1. InSe (indium monoselenide), nanosheet: DFT-LDA lattice constant a 3.970 Å, lattice constant b 10.98 Å, mean distance to the nearest neighbour 2.626 Å, height between the outermost atoms 3.351 Å
2. SnGeSiSe₆ (P2, no. 3), +0.8% biaxial strain in the (100) plane: GGA-PBEsol lattice constant a 6.800 Å, lattice constant b 7.653 Å, lattice constant c 7.016 Å, density 3.603 g/cm³, mean distance to the nearest neighbour 2.354 Å, shortest distance from Ge to its first shell of neighbours 2.381 Å
3. SnGeSi4N8 (Pm), -3% biaxial strain in the (001) plane: GGA-PBE lattice constant a 7.649 Å, lattice constant b 2.946 Å, lattice constant c 8.033 Å, density 4.324 g/cm³, mean distance to the nearest neighbour 1.757 Å, shortest distance from Ge to its first shell of neighbours 1.826 Å
4. Sc3In2N5 (I4/mmm), +1.5% biaxial strain in the (001) plane: GGA-PBE lattice constant a 3.293 Å, lattice constant c 22.76 Å, density 5.848 g/cm³, mean distance to the nearest neighbour 2.245 Å, shortest distance from N to its first shell of neighbours 2.182 Å, longest distance from N to its first shell of neighbours 2.347 Å